| crystal | system | functional | remark | result |
|---|---|---|---|---|
| (La, Mo) co-doped monoclinic ZrO₂ (P21/c) with 6.25% La and 3.12% Mo on the cation sites | fully relaxed, single Zr₂₉La₂MoO₆₄ SQS | r2SCAN meta-GGA | - | one third of the trace of the static dielectric tensor at fixed strain 22.5; lowest principal low-frequency permittivity at constant strain, electronic plus ionic 18.2; second-largest principal static permittivity at constant strain 23.2; maximum principal value of the clamped static dielectric tensor (constant strain) 26.1 |
| polar orthorhombic (Pca21) ZrO₂ with Lu on 18.8% of the cation sites and compensating vacancies on 4.69% of the O sites | fully relaxed, single Zr₂₆Lu₆O₆₁ SQS | HSE06 hybrid DFT | the polar phase is strongly distorted | one third of the trace of the static dielectric tensor at fixed strain 28.2; static dielectric constant along the long a axis at fixed strain 22.9; low-frequency dielectric constant along [010], clamped cell 25.7; εc at fixed strain (static, polar axis) 36.0 |
| polar Pca2₁ ZrO₂ with cation-site fractions of 6.25% Y and 6.25% Ta | fully relaxed, single Zr₂₈Y₂Ta₂O₆₄ SQS | r2SCAN meta-GGA | - | one third of the trace of the static dielectric tensor at fixed strain 26.3; static dielectric constant along the long a axis at fixed strain 22.2; low-frequency dielectric constant along [010], clamped cell 28.7; εc at fixed strain (static, polar axis) 28.0 |
| polar orthorhombic (Pca21) ZrO₂ with Ba on 3.12% of the cation sites and compensating vacancies on 1.56% of the O sites | (001) growth plane, +1% biaxial strain, disorder represented by a single quasi-random Zr₃₁BaO₆₃ supercell | DFT-LDA | not checked against measurements | one third of the trace of the static dielectric tensor at fixed strain 25.9; static dielectric constant normal to the film at fixed strain 27.4; average high-frequency dielectric constant ε∞ 5.47; static dielectric constant along the long a axis at fixed strain 22.5; low-frequency dielectric constant along [010], clamped cell 27.8; εc at fixed strain (static, polar axis) 27.4 |
| polar orthorhombic (Pca21) ZrO₂ with Sr on 3.12% of the cation sites and compensating vacancies on 1.56% of the O sites | (111) growth plane, -1% biaxial strain, disorder represented by a single quasi-random Zr₃₁SrO₆₃ supercell | r2SCAN meta-GGA | not checked against measurements | one third of the trace of the static dielectric tensor at fixed strain 25.3; static dielectric constant normal to the film at fixed strain 26.5; average high-frequency dielectric constant ε∞ 4.97; static dielectric constant along the long a axis at fixed strain 21.6; low-frequency dielectric constant along [010], clamped cell 26.3; εc at fixed strain (static, polar axis) 27.9 |
| polar orthorhombic (Pca21) ZrO2 with uncompensated vacancies on 3.12% of the O sites | stress-free, Zr32O62 cell | r2SCAN meta-GGA | not checked against measurements | one third of the trace of the static dielectric tensor at fixed strain 25.8; average high-frequency dielectric constant ε∞ 5.49; static dielectric constant along the long a axis at fixed strain 22.3; low-frequency dielectric constant along [010], clamped cell 27.6; εc at fixed strain (static, polar axis) 27.3 |
| monoclinic (P21/c) HfO2 with Ca on 6.25% of the cation sites and compensating vacancies on 3.12% of the O sites | clamped to the polar phase's (001) plane at -2% biaxial strain, in its own lowest orientation, one quasi-random Hf30Ca2O62 cell | r2SCAN+rVV10 | not checked against measurements | one third of the trace of the static dielectric tensor at fixed strain 16.1; out-of-plane static permittivity at fixed strain, long axis along the film normal and twofold axis in plane 14.4; average high-frequency dielectric constant ε∞ 4.49; lowest principal low-frequency permittivity at constant strain, electronic plus ionic 14.0; second-largest principal static permittivity at constant strain 16.9; maximum principal value of the clamped static dielectric tensor (constant strain) 17.5 |
| perovskite SrTiO3 | (111) film at +2% biaxial strain, space group Cc, pseudocubic axes a ≤ b ≤ c, single domain at 0 K and fixed strain | DFT (PBEsol) | the same calculation in r2SCAN+rVV10 missed its lab check; functionals disagree over twofold along one direction; functionals give different space groups; the cell is polar, so this may be a frozen ferroelectric's response; omits the quantum motion that keeps real SrTiO3 non-polar | orientationally averaged static dielectric constant 134; static k value in the film thickness direction 90.4; static k-value in the a direction 90.8; static κ along the b axis 159; static relative permittivity along the c axis 152 |
| tetragonal P42/nmc HfO₂ with Gd substituting 6.25% of the cation sites and charge-compensating vacancies on 1.56% of the O sites | on a (111) polar-phase template at -3% epitaxial strain, in its own energetically favored orientation, one Hf₃₀Gd₂O₆₃ quasirandom configuration | r2SCAN meta-GGA | the same calculation in r2SCAN+rVV10 missed its lab check; the tetragonal cell is distorted, and is tetragonal only on average | one third of the trace of the static dielectric tensor at fixed strain 22.5; static relative permittivity perpendicular to the film plane, strain held fixed, 4-fold axis inclined about 55° to the normal 22.3; lowest principal low-frequency permittivity at constant strain, electronic plus ionic 16.4; second-largest principal static permittivity at constant strain 24.7; maximum principal value of the clamped static dielectric tensor (constant strain) 26.5 |
| tetragonal P42/nmc HfO₂ with Ba substituting 3.12% of the cation sites and charge-compensating vacancies on 1.56% of the O sites | on a (001) polar-phase template at -1% epitaxial strain, in its own energetically favored orientation, one Hf₃₁BaO₆₃ quasirandom configuration | r2SCAN+rVV10 | this method missed its lab check; the tetragonal cell is distorted, and is tetragonal only on average | one third of the trace of the static dielectric tensor at fixed strain 31.7; strain-clamped static relative permittivity normal to the film, fourfold axis perpendicular to the film normal 31.2; lowest principal low-frequency permittivity at constant strain, electronic plus ionic 25.0; second-largest principal static permittivity at constant strain 28.7; maximum principal value of the clamped static dielectric tensor (constant strain) 41.5 |
| polar orthorhombic (Pca21) Hf₀.₅Zr₀.₅O₂ with Ca on 9.38% of the cation sites and compensating vacancies on 4.69% of the O sites | fully relaxed, single Zr₁₅Hf₁₄Ca₃O₆₁ SQS | r2SCAN+rVV10 | a more distorted form of the stress-free polar phase is lower; linear only in small fields | one third of the trace of the static dielectric tensor at fixed strain 28.8; static dielectric constant along the long a axis at fixed strain 20.8; low-frequency dielectric constant along [010], clamped cell 24.1; εc at fixed strain (static, polar axis) 41.6 |
| monoclinic (P21/c) HfO2 with Al on 6.25% of the cation sites and compensating vacancies on 1.56% of the O sites | clamped to the polar phase's (001) plane at -3% biaxial strain, in its own lowest orientation, one quasi-random Hf30Al2O63 cell | DFT (PBEsol) | not checked against measurements | one third of the trace of the static dielectric tensor at fixed strain 17.4; out-of-plane static permittivity at fixed strain, long axis along the film normal and twofold axis in plane 15.2; average high-frequency dielectric constant ε∞ 4.91; lowest principal low-frequency permittivity at constant strain, electronic plus ionic 14.5; second-largest principal static permittivity at constant strain 18.1; maximum principal value of the clamped static dielectric tensor (constant strain) 19.6 |
| Ti-site-substituted SrTiO₃ in the perovskite structure (1 Sn per 8 f.u.) | stress-free, space group R3, pseudocubic axes a ≤ b ≤ c, single domain at 0 K and fixed strain | DFT-LDA | the same calculation in r2SCAN+rVV10 missed its lab check; the cell is polar, so this may be a frozen ferroelectric's response; omits the quantum motion that keeps real SrTiO3 non-polar | orientationally averaged static dielectric constant 263; static k-value in the a direction 263; static κ along the b axis 263; static relative permittivity along the c axis 263 |
| tetragonal P42/nmc HfO₂ with Eu substituting 12.5% of the cation sites and charge-compensating vacancies on 3.12% of the O sites | fully relaxed, single Hf₂₈Eu₄O₆₂ SQS | r2SCAN+rVV10 | this method missed its lab check; the tetragonal cell is distorted, and is tetragonal only on average | one third of the trace of the static dielectric tensor at fixed strain 29.6; lowest principal low-frequency permittivity at constant strain, electronic plus ionic 26.5; second-largest principal static permittivity at constant strain 28.1; maximum principal value of the clamped static dielectric tensor (constant strain) 34.3 |
| polar orthorhombic (Pca21) ZrO₂ with Mg on 3.12% of the cation sites and compensating vacancies on 1.56% of the O sites | (111) growth plane, 0% biaxial strain, disorder represented by a single quasi-random Zr₃₁MgO₆₃ supercell | r2SCAN+rVV10 | not checked against measurements | one third of the trace of the static dielectric tensor at fixed strain 25.0; static dielectric constant normal to the film at fixed strain 25.4; average high-frequency dielectric constant ε∞ 4.98; static dielectric constant along the long a axis at fixed strain 21.1; low-frequency dielectric constant along [010], clamped cell 26.4; εc at fixed strain (static, polar axis) 27.5 |
| tetragonal P42/nmc Hf₀.₅Zr₀.₅O₂ with Lu substituting 6.25% of the cation sites and charge-compensating vacancies on 1.56% of the O sites | on a (111) polar-phase template at +2% epitaxial strain, in its own energetically favored orientation, one Hf₁₅Zr₁₅Lu₂O₆₃ quasirandom configuration | DFT (PBEsol) | the same calculation in r2SCAN+rVV10 missed its lab check; the tetragonal cell is distorted, and is tetragonal only on average | one third of the trace of the static dielectric tensor at fixed strain 41.8; static relative permittivity perpendicular to the film plane, strain held fixed, 4-fold axis inclined about 55° to the normal 26.6; lowest principal low-frequency permittivity at constant strain, electronic plus ionic 21.8; second-largest principal static permittivity at constant strain 31.3; maximum principal value of the clamped static dielectric tensor (constant strain) 72.2 |